DFT results

[rev-vdW-DF2] Y3CSe2 (P-3m1, No. 164): mean atomic volume = 21.1 Å^3/atom
[r²SCAN] (010)-oriented Li2Tl2GeTe4 surface (Ibam, No. 72): VBM depth below vacuum = 5.42 eV
[strained cells' stresses (r2SCAN+rVV10)] AgCuInGaTe4 (I-4): longitudinal elastic modulus (AMSET input) = 77 GPa
[r2SCAN, for the best-conducting or the mean polarisation] Sc4SbS2 (Cmcm, No. 63) (remark: above a zero of ε1 at 0.32 eV that is too damped to count): lowest plasmon energy ħω_p (highest-conductivity or averaged polarization) = 17.24 eV
[r2SCAN+rVV10] Bi3InTe6 (R3m, No. 160): D_calc = 7.35 g/cm³, E_compound − E_competing phases = 11 meV atom⁻¹, cohesion energy = 2.83 eV per atom
[GGA-PBEsol] (123)-oriented Ta6Nb5Rh surface (Immm, No. 71): surface formation energy = 2.56 J/m^2
[HSE] LiAlS2 (Pna21, No. 33): calculated minimum direct band gap = 5.40 eV
[r²SCAN] Gd3SbO7 (Cmcm, No. 63): min. optical phonon freq. = 38 cm⁻¹
[r²SCAN] Bi2Ga4O9 (P21212, No. 18): enthalpy of formation = -1.83 eV per atom
[r2SCANh] Li2CaSiO4 (I-42m, No. 121): high-frequency dielectric constant = 2.83, lowest zone-center optical phonon frequency = 196 cm⁻¹, highest Γ-point phonon frequency including LO–TO splitting = 1016 cm⁻¹
[r²SCAN] Sr3In11 (Immm, No. 71): unscreened plasma frequency ωp from the r²SCAN functional = 4.32 eV, r2SCAN resistivity of a square wire of width 8 nm at 300 K = 56.8 uOhm cm, r2SCAN electron-phonon resistivity at 77 K in the Ziman approximation = 8.64 uOhm cm, Drude relaxation time at 300 K (r2SCAN) = 6.9 fs, temperature coefficient of the phonon-limited resistivity at 300 K in r2SCAN = 0.340 % per K, resistivity ratio of the least conductive to the most conductive direction at the r2SCAN level = 1.29
[r2SCAN+U] La4MgMo2O12 (R-3, No. 148): magnetization M = 0.00 μB per atom
[r²SCAN] Nb3Au (Pm-3n), (310) surface: surface formation energy = 2.39 J/m^2
[r²SCAN] (111)-oriented NbMn surface (Pm-3m, No. 221), treated as non-magnetic: surface formation energy = 3.31 J/m^2
[HSE06+D3] Ca(OH)Cl (P63mc): calculated minimum direct band gap = 7.05 eV, D_calc = 2.49 g/cm³, E_compound − E_competing phases = -63 meV atom⁻¹
[HSE] SrGa2O4 (P21/c, No. 14): calculated electronic band gap = 4.93 eV [measured: SrGa2O4 (phase not stated): optical gap = 4.7 eV (optical absorption)]